Relaxed structures from a DFT study of the aqueous oxidation of the Si-Si bond of SiH(OH)-Si on an edge of a ten-atom cage cut from silicon and capped with H, as on a (100) face (a cluster model of silicon) by H2O2 with F⁻; 3 further explicit waters, its parts already together, multistep oxidation

They can include metastable forms and fragments. Learned potentials proposed many of the starting structures.

The reactants' complex (1 F, 24 H, 6 O and 10 Si atoms, charge -1, singlet), relaxed in B3LYP-D4 in a continuum of water:
41
pbc="F F F"
O 1.676 -0.688 -1.501
Si 0.312 -1.313 -0.784
Si 0.891 -2.05 1.366
Si -0.945 -3.215 2.254
Si -2.804 -1.79 2.376
Si -2.273 0.005 3.793
Si -0.454 1.202 2.912
Si 1.393 -0.24 2.772
Si -1.114 2.007 0.809
Si -1.484 0.202 -0.644
Si -3.312 -0.993 0.227
O 3.438 1.119 -0.632
O 2.527 2.153 -0.208
F 1.496 0.453 -3.747
O 4.085 1.201 -3.445
O -0.774 -0.511 -4.686
O 1.22 2.743 -2.496
H 1.589 -0.273 -2.42
H -0.176 -2.481 -1.575
H 2.067 -2.965 1.279
H -1.258 -4.392 1.396
H -0.608 -3.719 3.615
H -3.974 -2.536 2.925
H -3.449 0.909 3.929
H -1.938 -0.515 5.148
H -0.132 2.346 3.815
H 1.697 -0.755 4.138
H 2.597 0.485 2.286
H -2.403 2.739 0.978
H -0.124 2.969 0.261
H -1.842 0.712 -2.001
H -3.649 -2.14 -0.661
H -4.507 -0.105 0.294
H 2.823 0.36 -0.834
H 1.25 1.895 -3.012
H 4.027 1.295 -2.474
H 3.177 0.908 -3.683
H 0.072 -0.134 -4.335
H -1.454 -0.191 -4.075
H 2.054 2.406 -1.053
H 0.282 2.894 -2.305

The products' complex (1 F, 24 H, 6 O and 10 Si atoms, charge -1, singlet), relaxed in B3LYP-D4 in a continuum of water:
41
pbc="F F F"
O -1.966 -1.741 1.331
Si -0.396 -1.747 0.873
Si 0.994 -0.471 2.272
Si 3.202 -1.207 1.966
Si 4.038 -0.635 -0.152
Si 4.016 1.706 -0.328
Si 1.802 2.477 -0.212
Si 0.85 1.833 1.838
Si 0.662 1.637 -2.084
Si 0.6 -0.707 -1.994
Si 2.79 -1.567 -1.912
O -2.942 1.792 -0.022
O -0.256 -1.156 -0.655
F -3.129 0.309 2.09
O -3.429 0.151 -2.138
O -5.458 -0.675 1.2
O -3.898 -2.17 -0.695
H -2.418 -0.881 1.664
H 0.02 -3.172 0.848
H 0.617 -0.71 3.697
H 3.261 -2.684 2.153
H 4.088 -0.587 2.991
H 5.443 -1.128 -0.255
H 4.824 2.293 0.777
H 4.627 2.131 -1.618
H 1.796 3.969 -0.268
H -0.57 2.277 1.89
H 1.584 2.558 2.914
H 1.4 2.053 -3.31
H -0.715 2.199 -2.159
H -0.106 -1.255 -3.186
H 3.462 -1.227 -3.197
H 2.758 -3.051 -1.785
H -2.977 1.249 0.816
H -3.179 0.774 -1.407
H -2.679 0.156 -2.75
H -3.705 -1.393 -1.271
H -2.088 2.249 0.002
H -4.65 -0.266 1.594
H -5.084 -1.25 0.499
H -3.193 -2.135 -0.014

An intermediate (1 F, 24 H, 6 O and 10 Si atoms, charge -1, singlet), relaxed in B3LYP-D4 in a continuum of water:
41
pbc="F F F"
O 1.626 2.347 0.962
Si 0.443 1.311 0.24
Si -1.848 1.542 0.777
Si -2.832 -0.464 1.493
Si -2.586 -2.116 -0.159
Si -3.627 -1.382 -2.131
Si -2.616 0.604 -2.868
Si -2.945 2.21 -1.187
Si -0.343 0.159 -3.26
Si 0.71 -0.515 -1.272
Si -0.327 -2.527 -0.653
O 0.8 0.071 1.544
O 0.593 0.541 2.919
F 3.164 0.739 3.888
O 4.583 -0.653 0.366
O 2.658 -1.87 1.821
O 3.985 1.54 1.819
H 1.715 3.172 0.463
H 0.35 2.291 -0.967
H -2.109 2.591 1.813
H -4.292 -0.299 1.76
H -2.218 -0.945 2.763
H -3.243 -3.382 0.289
H -3.517 -2.436 -3.181
H -5.081 -1.151 -1.889
H -3.274 1.045 -4.135
H -2.442 3.536 -1.648
H -4.416 2.358 -0.983
H -0.269 -0.908 -4.302
H 0.313 1.366 -3.838
H 2.145 -0.796 -1.599
H 0.328 -3.158 0.528
H -0.274 -3.535 -1.754
H 3.122 1.866 1.425
H 1.513 0.631 3.258
H 3.9 -1.204 0.832
H 4.24 -0.55 -0.536
H 2.273 -2.695 1.491
H 1.947 -1.187 1.702
H 3.588 1.085 2.961
H 4.261 0.769 1.25
